Computed values

Crystal, System, Method, Remark, "Shortest adsorbate–surface O–Hf distance (O of the adsorbate, Hf of the surface) [Å]", "Shortest adsorbate–surface H–O distance (H of the adsorbate, O of the surface) [Å]", net molecular charge in the adsorbed state (Bader partitioning) [e]
amorphous HfO2 with 6.7×10¹⁴ OH/cm², "H2O adsorbed on a full inhibitor layer of (dimethylamino)trimethylsilane (bound by SiMe3(NMe2) + H* → SiC3H9* + C2H7N; 2.5 per nm²), supercell area of 1.19 nm²", r2SCAN+rVV10, one patch of a glass that a learned potential made, 2.38, 1.83, -0.01